{"formula": "Ca2Ag", "sg": "P-62m", "xc": "HSE06", "remark": "doubtful: it includes the strain energy of another functional's geometry", "heat of formation [eV atom⁻¹]": -0.20}
{"formula": "Ga3NbZr4", "sg": "I4/mmm, tetragonal", "xc": "PBEsol", "heat of formation [eV atom⁻¹]": -0.46}
{"formula": "Fe3Ge", "sg": "Pm-3n, cubic", "xc": "mBEEF", "heat of formation [eV atom⁻¹]": -0.16}
{"formula": "MoCu8", "sg": "I4/mmm", "xc": "SevenNet-0 (machine-learned potential)", "heat of formation [eV atom⁻¹]": 0.13}
{"formula": "Cd6BeTe7", "sg": "R3m", "xc": "r2SCAN", "heat of formation [eV atom⁻¹]": -0.50}
{"formula": "RbLiCdSe2", "sg": "I-4m2", "xc": "RPA@r²SCAN", "remark": "doubtful: it includes the strain energy of another functional's geometry", "heat of formation [eV atom⁻¹]": -1.22}
{"formula": "B2PSb", "sg": "I-42d, tetragonal", "xc": "r2SCAN", "heat of formation [eV atom⁻¹]": -0.02}
{"formula": "CoO6PdSr", "sg": "P312, trigonal", "xc": "PBEsol", "heat of formation [eV atom⁻¹]": -1.16}